At the r2SCAN+U+rVV10 level, CrICl2 (space group C2/m) shows an E_f of -1.13 eV/atom. As measured, CrICl2 (phase not stated) has a formation enthalpy of -100 kcal/mol (298 K).
At the DFT-PBE level, Rb2Na3InS4 (space group P42/mcm) shows an E_f of -1.04 eV/atom.
At the DFT (r2SCAN) level, ZrTlB (space group P63/mmc) shows an E_f of -0.51 eV/atom.
According to DFT (r2SCAN), LiCuGe (space group I4mm) has an E_f of -0.10 eV/atom.
According to HSE06+D3, CuSbTeSe (space group P3m1) has an E_f of -0.14 eV/atom.
According to r2SCAN+rVV10, TeF4 (space group P212121) has an E_f of -2.27 eV/atom. When TeF4 (P212121) is measured, the formation enthalpy is -1032.2 kJ/mol (298 K).
At the r2SCAN+rVV10 level, Cs2Ra2SbBr3 (space group R-3m) shows an E_f of -1.85 eV/atom.
According to r2SCAN+D4, NbSiBr8 (space group C2/m) (spin-paired calculation) has an E_f of -0.94 eV/atom.
At the DFT (r2SCAN) level, Ba2SrY4O9 (space group R3) shows an E_f of -3.48 eV/atom.
At the r2SCANh level, TlCrS2 (space group R-3m) shows an E_f of -0.88 eV/atom.
According to DFT (r2SCAN), FeCoNi (space group Imm2) has an E_f of -0.01 eV/atom.
At the DFT-PBE level, CaNi2P2 (space group I4/mmm) shows an E_f of -0.87 eV/atom.